First-principles data

SrCoNiP₂ (I4̄m2), (1 0 0)-oriented surface, thickness t = 7.6 Å; PBEsol; average distance from each atom to its closest neighbor: 2.339 Å; vertical distance between the film's topmost and bottommost nuclei: 6.102 Å; shortest interatomic distance: 2.103 Å
V3W3Ge2 (R32), (10-10) surface, 9.8 Å film; r2SCAN; average distance from each atom to its closest neighbor: 2.473 Å; vertical distance between the film's topmost and bottommost nuclei: 8.397 Å; shortest interatomic distance: 2.391 Å
Ta3Al (Cmcm), (010) surface, 14.2 Å film; r2SCAN; average distance from each atom to its closest neighbor: 2.767 Å; vertical distance between the film's topmost and bottommost nuclei: 12.06 Å; shortest interatomic distance: 2.693 Å
VMo₁₁ (Immm), (0 0 1)-oriented surface, thickness t = 19.8 Å; r2SCAN; average distance from each atom to its closest neighbor: 2.670 Å; vertical distance between the film's topmost and bottommost nuclei: 17.59 Å; shortest interatomic distance: 2.613 Å
CaMgIn (P4/nmm), (1 0 0)-oriented surface, thickness t = 17.8 Å; r2SCAN; average distance from each atom to its closest neighbor: 3.091 Å; vertical distance between the film's topmost and bottommost nuclei: 15.60 Å; shortest interatomic distance: 2.981 Å
Bi₂InO₄F (C2/m), (0 1 0)-oriented surface, thickness t = 8.5 Å; HSE06; average distance from each atom to its closest neighbor: 2.127 Å; vertical distance between the film's topmost and bottommost nuclei: 7.353 Å; shortest interatomic distance: 1.996 Å
TiAgAl2 (I-4m2), (100) surface, 9.7 Å film; r2SCAN; average distance from each atom to its closest neighbor: 2.741 Å; vertical distance between the film's topmost and bottommost nuclei: 7.831 Å; shortest interatomic distance: 2.715 Å
Sc₂O, (101) surface slab, thickness ~12 Å, La replacing the outermost Sc atoms; PBEsol; average distance from each atom to its closest neighbor: 2.176 Å; thickness excluding van der Waals radii: 11.60 Å; nearest-neighbor distance between a substituted site and the rest of the film: 2.368 Å
Pt₃Ni (Pmmm), (1 1 0)-oriented surface, thickness t = 4.4 Å; r2SCAN; average distance from each atom to its closest neighbor: 2.612 Å; vertical distance between the film's topmost and bottommost nuclei: 2.328 Å; shortest interatomic distance: 2.583 Å
MgAg₄Al₂ (R3̄m), (0001)-oriented surface, thickness t = 20.8 Å; r2SCAN; average distance from each atom to its closest neighbor: 2.639 Å; vertical distance between the film's topmost and bottommost nuclei: 19.21 Å; shortest interatomic distance: 2.624 Å
In3AsSb2 (Cmc21), (010) surface, 9.3 Å film; r2SCAN; average distance from each atom to its closest neighbor: 2.826 Å; vertical distance between the film's topmost and bottommost nuclei: 8.492 Å; shortest interatomic distance: 2.607 Å
Sb2OS2 (Cmc21), (110) surface, 7.4 Å film; PBEsol; average distance from each atom to its closest neighbor: 2.173 Å; vertical distance between the film's topmost and bottommost nuclei: 8.072 Å; shortest interatomic distance: 1.961 Å
L21 SmCu₂In, (1 1 0)-oriented surface, thickness t = 4.7 Å; PBEsol (remark: not the ground state); average distance from each atom to its closest neighbor: 2.659 Å; vertical distance between the film's topmost and bottommost nuclei: 3.295 Å; shortest interatomic distance: 2.556 Å
Au₂Ag₈In (C2/m), (0 0 1)-oriented surface, thickness t = 6.2 Å; r2SCAN; average distance from each atom to its closest neighbor: 2.809 Å; vertical distance between the film's topmost and bottommost nuclei: 5.499 Å; shortest interatomic distance: 2.775 Å
Sc₄TiN₄ (I4/m), (1 0 0)-oriented surface, thickness t = 7.0 Å; r2SCAN; average distance from each atom to its closest neighbor: 2.074 Å; vertical distance between the film's topmost and bottommost nuclei: 6.315 Å; shortest interatomic distance: 1.963 Å
Nb₃W₂Mo₂ (R3̄m), (101̄1)-oriented surface, thickness t = 7.7 Å; r2SCAN; average distance from each atom to its closest neighbor: 2.601 Å; vertical distance between the film's topmost and bottommost nuclei: 6.481 Å; shortest interatomic distance: 2.470 Å
Mg3In2Ga (Cmmm), (010) surface, 20.4 Å film; r2SCAN; average distance from each atom to its closest neighbor: 3.006 Å; vertical distance between the film's topmost and bottommost nuclei: 18.28 Å; shortest interatomic distance: 2.937 Å
MgTaPt₂ (P4/mmm), (1 1 0)-oriented surface, thickness t = 10.1 Å; r2SCAN; average distance from each atom to its closest neighbor: 2.747 Å; vertical distance between the film's topmost and bottommost nuclei: 8.910 Å; shortest interatomic distance: 2.696 Å
HfNb₂Si₂ (P4/mbm), (1 0 0)-oriented surface, thickness t = 10.2 Å; r2SCAN; average distance from each atom to its closest neighbor: 2.557 Å; vertical distance between the film's topmost and bottommost nuclei: 8.770 Å; shortest interatomic distance: 2.424 Å
IrSiTe (P2₁/c), (1 0 0)-oriented surface, thickness t = 17.3 Å; HSE06; average distance from each atom to its closest neighbor: 2.439 Å; vertical distance between the film's topmost and bottommost nuclei: 15.73 Å; shortest interatomic distance: 2.294 Å
Cr₂CoGe (F4̄3m), (1 1 0)-oriented surface, thickness t = 4.0 Å; PBEsol (remark: doubtful); average distance from each atom to its closest neighbor: 2.220 Å; vertical distance between the film's topmost and bottommost nuclei: 2.542 Å; shortest interatomic distance: 2.062 Å
HfS₂ (R3̄m), two-dimensional crystal, 2-layer slab; HSE06+D3; average distance from each atom to its closest neighbor: 2.534 Å; thickness excluding van der Waals radii: 9.073 Å; average spacing between neighboring layers: 6.204 Å
NaAlSe₂ (C2/m), (0 0 1)-oriented surface, thickness t = 16.9 Å; HSE06; average distance from each atom to its closest neighbor: 2.474 Å; vertical distance between the film's topmost and bottommost nuclei: 15.82 Å; shortest interatomic distance: 2.217 Å
VMo₂ (Cmcm), (0 1 0)-oriented surface, thickness t = 13.0 Å; r2SCAN; average distance from each atom to its closest neighbor: 2.628 Å; vertical distance between the film's topmost and bottommost nuclei: 10.86 Å; shortest interatomic distance: 2.606 Å
Hf₃Pd₅ (P4/mmm), (1 1 0)-oriented surface, thickness t = 7.2 Å; r2SCAN; average distance from each atom to its closest neighbor: 2.702 Å; vertical distance between the film's topmost and bottommost nuclei: 4.750 Å; shortest interatomic distance: 2.660 Å
BaCa₂Br₆ (P3̄1m), (112̄0)-oriented surface, thickness t = 7.4 Å; HSE06; average distance from each atom to its closest neighbor: 2.843 Å; vertical distance between the film's topmost and bottommost nuclei: 6.033 Å; shortest interatomic distance: 2.756 Å
TaPt₂ (I4/mmm), (0 0 1)-oriented surface, thickness t = 4.2 Å; r2SCAN; average distance from each atom to its closest neighbor: 2.785 Å; vertical distance between the film's topmost and bottommost nuclei: 2.841 Å; shortest interatomic distance: 2.785 Å
ordered Cd₀.₅Zn₀.₅O (Pna2₁), (0 1 0)-oriented surface, thickness t = 10.3 Å; HSE06; average distance from each atom to its closest neighbor: 1.985 Å; vertical distance between the film's topmost and bottommost nuclei: 8.768 Å; shortest interatomic distance: 1.863 Å
TiMo₂Ga₂ (P4/mbm), (1 0 0)-oriented surface, thickness t = 13.3 Å; r2SCAN; average distance from each atom to its closest neighbor: 2.527 Å; vertical distance between the film's topmost and bottommost nuclei: 12.12 Å; shortest interatomic distance: 2.450 Å
PbS2 (Pa-3), (110) surface, 9.7 Å film; HSE06; average distance from each atom to its closest neighbor: 2.282 Å; vertical distance between the film's topmost and bottommost nuclei: 8.719 Å; shortest interatomic distance: 2.063 Å
K₂CuO₂, (110) surface slab, ~11 Å thick, indexed on the ordered crystal's axes, outermost Cu replaced by Co; PBEsol; average distance from each atom to its closest neighbor: 2.099 Å; thickness excluding van der Waals radii: 8.216 Å; nearest-neighbor distance between a substituted site and the rest of the film: 1.707 Å
AgNiS₂ (P6₃/mmc), (112̄0)-oriented surface, thickness t = 6.6 Å; r2SCAN; average distance from each atom to its closest neighbor: 2.223 Å; vertical distance between the film's topmost and bottommost nuclei: 5.055 Å; shortest interatomic distance: 2.155 Å